Compound, Case, Theory, Energy of the HOMO with the atoms 1.4 Å apart [eV], Energy of the HOMO with the atoms 1.5 Å apart [eV], Energy of the HOMO with the atoms 1.6 Å apart [eV], Energy of the HOMO with the atoms 1.8 Å apart [eV], Energy of the HOMO with the atoms 2 Å apart [eV], Energy of the HOMO with the atoms 2.2 Å apart [eV]
two-atom system of uncharged I and Ba in free space, lowest-energy electronic state found, scalar-relativistic r2SCAN, -2.79, -2.90, -2.40, -3.03, -2.88, -2.82